Computed values

In experiments on As2Se3 (amorphous), the shear modulus is 8 GPa and the Poisson's ratio is 0.297 (glass). In experiments on As2Se3 (amorphous, glass), the Young's modulus is 18.3 GPa. Calculations on As₂Se₃ (C2/m, monoclinic) with PBE+D4 yield a Voigt–Reuss–Hill shear modulus of 25.07 GPa, a modulus of elasticity (Hill average) of 60.23 GPa and a Hill-averaged Poisson ratio of 0.201.
With MACE-MPA-0 (machine-learned potential), we obtain for Mg3CuZn2O6 (Cm) a Voigt–Reuss–Hill shear modulus of 36.70 GPa, a modulus of elasticity (Hill average) of 99.97 GPa, a Hill-averaged Poisson ratio of 0.362, a speed of sound (longitudinal, polycrystalline) of 6.431 km/s, a polycrystalline shear wave velocity of 2.992 km/s and a ΘD (elastic) of 435.1 K.
With MEAM (force field), we obtain for Fe₇Co₅Ni₂ (Cmmm, orthorhombic) a Voigt–Reuss–Hill shear modulus of 49.40 GPa and a modulus of elasticity (Hill average) of 137.1 GPa.
With r2SCAN+D3(BJ), we obtain for Ba2AlTaO6 (Fm-3m) (started as Fm-3m) a Voigt–Reuss–Hill shear modulus of 109.4 GPa, a modulus of elasticity (Hill average) of 273.4 GPa, an elastic constant C11 of 280.1 GPa, an elastic constant C12 of 133.3 GPa and an elastic constant C44 of 142.8 GPa.